Calculated properties

1. SrCaTi2O6 [I-42m], (100) surface, 10.9 Å film: r²SCAN E_vac − E_CBM 3.50 eV
2. InGaNAs, (11-20)-oriented slab, ≈7-Å-thick layer with the outermost As substituted by P, indices in the ordered crystal's lattice basis: GGA-PBEsol E_vac − E_CBM 4.46 eV
3. HfZrSeS3O2, free-standing 2D crystal, -2% in-plane biaxial strain: r²SCAN (remark: doubtful) E_vac − E_CBM 4.11 eV
4. orthorhombic LiGaSSe(1 0 0) [Pmn21], film thickness 5.8 Å: HSE06@PBE E_vac − E_CBM 3.66 eV
5. ferroelectric sodium nitrite(1 1 0), film thickness 12.1 Å: r²SCAN E_vac − E_CBM 3.20 eV
6. Ge3SSeTe [P3m1], (11-20) surface, 6.0 Å film: GGA-PBEsol E_vac − E_CBM 4.20 eV
7. rhombohedral gallium(II) sulfide [R-3m], free-standing 2D crystal, 2 layers thick: PBE+D3 E_vac − E_CBM 3.51 eV
8. rhombohedral Ga3Al2As3Sb2(11-20) [R3m], film thickness 6.2 Å: GGA-PBEsol E_vac − E_CBM 4.92 eV
9. Al6Te2SSe3, sheet: PBE+D3(BJ) (remark: doubtful) E_vac − E_CBM 3.66 eV
10. trigonal SnSi2Ge3(11-20) [P3m1], d_slab = 8.2 Å, hydrogen termination: LDA E_vac − E_CBM 3.58 eV
11. SC16 gallium arsenide(1 1 0) [Pa-3], film thickness 9.7 Å: WC E_vac − E_CBM 4.19 eV [experiment: GaAs (F-43m): electron affinity 4.07 eV (single crystal, (110) face, photoelectric threshold minus gap)]
12. CdInAlO4 [R3m], (11-20) surface, 6.7 Å film: PW91 E_vac − E_CBM 4.81 eV
13. rhombohedral Bi2SSeTe [R3m], free-standing 2D crystal, 2 layers thick: PBE+D3(BJ) (remark: doubtful) E_vac − E_CBM 5.28 eV
14. monoclinic AuCuO4F2 [C2], free-standing 2D crystal, 1 layer thick: PBE+D3 E_vac − E_CBM 5.53 eV
15. monoclinic ZrHfO4(0 1 0) [P21/m], film thickness 6.9 Å: HSE06@PBE E_vac − E_CBM 1.77 eV
16. monoclinic MgZn2S3(0 1 0) [Cm], film thickness 11.5 Å: GGA-PBE E_vac − E_CBM 3.17 eV
17. monoclinic Bi4Sb2Te9 [C2/m], free-standing 2D crystal, 1 layer thick: PBE+D3 E_vac − E_CBM 4.21 eV
18. orthorhombic Na2MnCl4(0 1 0) [Pbam], film thickness 5.9 Å: GGA-PBEsol E_vac − E_CBM 3.32 eV
19. monoclinic In2TeSe [C2/m], free-standing 2D crystal, 1 layer thick: r2SCAN+D3(BJ) E_vac − E_CBM 3.70 eV
20. tetragonal zirconium silicate(1 1 0) [I41/amd], film thickness 4.7 Å: GGA-PBE E_vac − E_CBM 3.82 eV
21. monoclinic As4P3Br3 [Cm], free-standing 2D crystal, 1 layer thick: PBE+D3(BJ) (remark: doubtful) E_vac − E_CBM 4.45 eV
22. trigonal CdMgS2(11-20) [P3m1], film thickness 8.2 Å: GGA-PBEsol E_vac − E_CBM 3.88 eV
23. hexagonal lead telluride(0 1 0) [P63/mmc], film thickness 15.5 Å: r²SCAN E_vac − E_CBM 4.15 eV [experiment: PbTe (Fm-3m): electron affinity 4.6 eV]
24. orthorhombic W2S3Te [Pmn21], free-standing 2D crystal, 2 layers thick: PBE+D3(BJ) (remark: doubtful) E_vac − E_CBM 5.07 eV